DFT results

Compound; Space group; Case; Theory; Remark; Result
NbAs; I41md; free-standing 1.18 nm thick (001) film, 8 atomic layers, unlike faces with the top one Nb-terminated, with 8.3 F atoms/nm² adsorbed in an ordered layer on the top face; PBEsol + non-self-consistent spin-orbit coupling on rescaled r²SCAN geometries; -; density of states at the Fermi level (per atom of the conductor) 0.518 states/(eV atom)
TiSi2; No. 63; self-supporting film (orientation (110), thickness 0.46 nm), atomic layers: 8, termination: Si on both faces, as-cut spacing to next Si layer: 0.40 Å; RPBE on rescaled r²SCAN geometries; -; density of states at the Fermi level 0.751 states/(eV atom)
Pt; No. 225; self-supporting film (orientation (111), thickness 0.9 nm), 4 monolayers; PBEsol + non-self-consistent spin-orbit coupling; -; density of states at the Fermi level 2.11 states/(eV atom)
AlIr; No. 221; oxygen atoms inserted at random interstitial positions, c = 11.8/100 per lattice site; r²SCAN on PBEsol geometries; "a cell changed shape, which a film might not allow; not fully relaxed"; density of states at the Fermi level 0.20 states/(eV atom)
Rh2Si; No. 62; random distribution of silicon vacancies, 6.2 defects per 100 lattice sites, i.e. 19% of the Si sublattice; LDA on PBEsol geometries; the perfect host distorts too; density of states at the Fermi level 0.74 states/(eV atom)
PtAl; P213; free-standing 1.69 nm thick (111) film, 24 atomic layers, unlike faces with the top one Pt-terminated and cut 0.87 Å above the next Al layer; PBEsol on rescaled r²SCAN geometries; -; density of states at the Fermi level 0.281 states/(eV atom)
Al3Li; Pm-3m; randomly placed Li vacancies, 5.8 per 100 lattice sites, or 23% of the Li sites; LDA on PBEsol geometries; -; density of states at the Fermi level 0.34 states/(eV atom)
ZrAl3; No. 139; random distribution of zirconium vacancies, Al3Zr-type structure, defects on 48% of Zr positions, 12.0 per 100 lattice sites overall; LDA on PBEsol geometries; a cell changed shape, which a film might not allow; density of states at the Fermi level 0.40 states/(eV atom)
Au; No. 225; free-standing [110] nanowire (d = 1.33 nm), periodic cell containing 23 atoms; PBEsol + non-self-consistent spin-orbit coupling on rescaled r²SCAN geometries; -; density of states at the Fermi level 0.298 states/(eV atom)
Ir; Fm-3m; randomly placed interstitial H atoms, 2.9 per 100 lattice sites; LDA on PBEsol geometries; -; density of states at the Fermi level 0.85 states/(eV atom)
WSi2; I4/mmm; free-standing 1.19 nm thick (101) film, 12 atomic layers, both faces Si-terminated and cut 0.99 Å above the next W layer; r2SCAN meta-GGA; -; density of states at the Fermi level 0.432 states/(eV atom)
RhSi; No. 198; free-standing [100] nanowire (d = 0.59 nm), wire stoichiometry Rh5Si5, 10 atoms in the 1D unit cell; RPBE on rescaled r²SCAN geometries; partly reconstructed from the ideal cut; density of states at the Fermi level 0.102 states/(eV atom)